tetragonal Ba4Sr2AlGaO2 (I4/mmm); r²SCAN (remark: doubtful: the cell and its end members may not have kept one structure); alloy formation enthalpy from the P4/mmm parent compounds Ba2SrAlO and Ba2SrGaO 0.344 meV per atom